Calculated properties

CCHO(ads) → HCO(ads) + C(ads) on Ru(0001) by rev-vdW-DF2 (remark: this method missed its lab check) => activation barrier from the adsorbed reactant 0.55 eV
B4 ZnO with 4.17% Se occupancy of the anion site, Zn48O46Se2 supercell, cell shape and volume relaxed to zero stress by HSE06 (remark: not checked against measurements) => lattice constant a 3.279 Å, lattice constant c 5.270 Å
monoclinic ZrO2 [#14], arsenic incorporated on the zirconium sublattice, charge -2, spin 1/2, about C1 symmetry, nucleus: Zr with 7 O at 2.06 to 2.28 Å, 3.16 Å from the atom with the most spin by HSE06 (remark: this charge is never the stable one; the isotropic part is numerically unsure by about 3 MHz; the isotropic part lacks core polarization) => isotropic ⁹¹Zr hyperfine coupling a 5.23 MHz
gas-phase reaction Si(CH3)2(N(CH3)2)2 + Si(O)(OSiH3)3 → Si(CH3)2(N(CH3)2)(N(CH2)(CH3)) + Si(OH)(OSiH3)3, second reactant: a molecular model of a non-bridging oxygen, which is an Si-O radical; surface modeled: silica by collision theory for hard spheres 5 Å across (remark: not checked against measurements; no saddle was found, and the real rate may be far lower) => log10 of an upper bound on the rate constant in cm³ molecule⁻¹ s⁻¹ (100 °C, high-pressure limit) -9.6, log10 of an upper bound on the rate constant in cm³ molecule⁻¹ s⁻¹ (200 °C, high-pressure limit) -9.6, log10 of an upper bound on the rate constant in cm³ molecule⁻¹ s⁻¹ (300 °C, high-pressure limit) -9.5, log10 of an upper bound on the rate constant in cm³ molecule⁻¹ s⁻¹ (400 °C, high-pressure limit) -9.5
amorphous Si28B24N54C8H10 cell representing SiBCN with 8 at.% H, reaction B-N + H2O → B-OH + H-N of one molecule with one B-N bond, at one 1.44 Å bond picked for a low product, with the attacked B bonded to 2 N and 1 C, and the leaving N to 1 H and 2 B at angles of 104° and 114° to the bond by r2SCAN on r2SCAN+rVV10 geometries (remark: the same calculation in r2SCAN+rVV10 missed its lab check on reaction energies; the glass is a bond-switching model; this glass's gap and easiest reactions may be those of defects) => reaction energy (from the free gas and the empty glass, negative if favourable) -2.10 eV
amorphous Ga2O3, Ga atom (bonded to 5 O; to 6 O without the defect; 1.98 Å from the defect) at an O vacancy (charge 0; the missing O was bonded to 4 Ga; nearest metals Ga at 1.4 Å, Ga at 2.0 Å, Ga at 2.1 Å, Ga at 2.2 Å and Ga at 3.4 Å) by r²SCAN (remark: not checked against measurements; a learned potential made the glass; with the core hole its sign may differ) => initial-state Ga 1s binding-energy shift (relative to its element's mean in the defect-free film) 0.36 eV, initial-state Ga 1s binding-energy shift (relative to the same atom without the defect) 0.33 eV
free pair of neutral chlorine and lead atoms, most stable electronic state found within the spin-unrestricted approach by scalar-relativistic r2SCAN => net number of unpaired spins (2.2 Å apart) 1
(Al, F) co-doped rutile TiO2 with 1 Al replacing Ti and 1 F replacing O in 8 formula units, (101) film commensurately strained to a IrO2 substrate, minimum-energy configuration among those examined, P1, ideal rutile crystal axes, single domain, 0 K, all strains held constant by PBEsol (remark: the same calculation in r2SCAN+rVV10 missed its lab check; for one orientation of the dopants; r2SCAN+rVV10 missed a lab check of how strain shifts anatase's soft mode; undoped rutile TiO2 comes out much too soft) => polarization induced by 1 MV/cm (normal to the film, in the softer sense) 10.24 μC/cm², energy density stored at 1 MV/cm (normal to the film, in the softer sense) 4.87 J/cm³